With r2SCAN, we obtain for substitutional W at an Al site of the coincidence interface joining Al-terminated θ-phase CuAl2(001) to Ta-terminated WC-structured TaN(0001) (energetically preferred site, 1.08 nm² of interface per solute atom, 3:15 surface cells matched at 15°, mismatch strain of 0.1% and -3.7% taken up by TaN) (remark: an idealized interface, with no sites tried inside the TaN) a shortest W-Al distance from the solute of 2.73 Å, a shortest W-Cu distance from the solute of 2.99 Å, a shortest W-Ta distance from the solute of 3.00 Å and a Voronoi volume of the W solute of 16.6 Å³.